Calculated properties

BaIn2O4 (P21/c) by r2SCAN+rVV10 -> bulk modulus B_0 132 GPa
Ni₃ZnO₄ (Pm3̄m), temperature: 300, grain: 20, mass of: Zn, mass: 40.0 by Boltzmann equation in r2SCAN+U, with Zn's mass set to 40 (remark: without scattering by spins) -> b-axis κ_L at room temperature (r2SCAN+U, phonon BTE, one element's mass altered) 37.63 W m-1 K-1, c-axis lattice thermal conductivity at room temperature from the Boltzmann transport equation in r2SCAN+U with the atomic mass of one element modified 37.63 W m-1 K-1, average lattice thermal conductivity for a grain size of 20 nm at room temperature (BTE, r2SCAN+U, atomic mass of one element changed) 9.10 W m-1 K-1
CaRb₄P(1 0 3) slab (P4/nmm) by r2SCAN (remark: perhaps lowered by a distortion) -> E_surf 0.2 J/m^2
ordered K₀.₇₅Na₀.₂₅TaO₃ (Im3̄m) by a fit to the RPA's screening (on r2SCAN's bands) -> reciprocal screening length 1.37 Å⁻¹
Re₂Pb₂O₉ (I4̄) by r2SCAN -> net magnetization 0.0 μB/atom
TiBaF₆ (R3̄m) by DD-RSH-CAM with spin-orbit coupling -> computed DD-RSH-CAM minimum direct gap minus fundamental gap 0.12 eV
MgSc2O4 (Fd-3m), temperature: 300 by Boltzmann equation in r2SCAN -> r2SCAN direction-averaged lattice thermal conductivity κ_L at room temperature 23.0 W m-1 K-1, lattice thermal conductivity along the least conductive direction at room temperature (BTE, r2SCAN) 23.03 W m-1 K-1, ratio of largest to smallest principal lattice thermal conductivity at room temperature from the phonon Boltzmann equation at the r²SCAN level 1.00, average frequency-normalised phonon linewidth at room temperature (Boltzmann transport, r2SCAN) 1.13 %, relative coherence contribution to the lattice thermal conductivity at room temperature (BTE, r2SCAN) 3.10 %
Co₂Mg (Fd3̄m) by PBEsol -> minimum eigenvalue of the electron-phonon resistivity tensor ρ_e-ph at room temperature 8.16 μΩ-cm, average phonon-limited current spin polarization 81 %, magnitude of the mean spin polarization P of the phonon-limited conductivity 81 %, maximum spin polarization of the phonon-limited current over all directions 81 %